DFT results

| compound | space group | case | functional | remark | result |
|---|---|---|---|---|---|
| MoGeSi(1 1 0) surface | I4mm, #107 | 9.2-Å-thick slab | DFT-PBEsol | - | DOS within ~0.2 eV of EF 0.550 states/eV per atom |
| metallic lead | - | thin (001)-oriented layer, t ≈ 7 Å, outermost Pb atoms replaced with Sb | BLYP | - | DOS within ~0.2 eV of EF 0.704 states/eV per atom |
| indium bismuthide | - | thin (100)-oriented layer, around 12 Å in thickness | DFT-PBEsol | doubtful | DOS within ~0.2 eV of EF 0.486 states/eV per atom |
| hexagonal vanadium diboride | - | - | DFT-PBE | - | DOS within ~0.2 eV of EF 0.412 states/eV per atom; average electron speed at the Fermi level 4.815 10⁵ m/s |
| LiZn | - | thin (111)-oriented layer, t ≈ 14 Å, outermost Li atoms replaced with Cu | DFT-PBEsol | doubtful | DOS within ~0.2 eV of EF 0.330 states/eV per atom |
| orthorhombic nickel monosilicide(1 0 0) surface | Pnma, #62 | 12.8-Å-thick slab | DFT-PBE | - | DOS within ~0.2 eV of EF 0.465 states/eV per atom |
| B2 MnPd(1 1 0) surface | - | 4.3-Å-thick slab | LDA (VWN) | not the ground state | DOS within ~0.2 eV of EF 0.518 states/eV per atom; DOS spin polarization near EF -41.29 %; maximum site-projected spin moment 3.968 Bohr magnetons |
| NiCu(0 0 1) surface | C2/m, #12 | 12.6-Å-thick slab | r2SCAN+rVV10 | - | DOS within ~0.2 eV of EF 1.094 states/eV per atom |
| Hf3SSe3Te2 | Cm | sheet, 1 layer | rev-vdW-DF2 | - | DOS within ~0.2 eV of EF 0.186 states/eV per atom |
| Sn2GePb | P3m1 | (11-20) surface, 9.2 Å film | DFT (LDA) | - | DOS within ~0.2 eV of EF 0.371 states/eV per atom |
| TiHfCN(11-20) surface | R3m, #160 | 6.3-Å-thick slab | DFT-PBE | doubtful | DOS within ~0.2 eV of EF 0.432 states/eV per atom |
| δ′-niobium mononitride(10-10) surface | - | 10.3-Å-thick slab | PW91 | - | DOS within ~0.2 eV of EF 0.520 states/eV per atom |